DFT results

When orthorhombic ZnGeN2 [Pna21] is calculated with G0W0@r²SCAN (with r²SCAN's spin-orbit coupling added), the calculated direct bandgap Eg,dir (G0W0 with SOC) is 3.45 eV and the calculated G0W0+SOC direct–fundamental gap difference is 0.00 eV.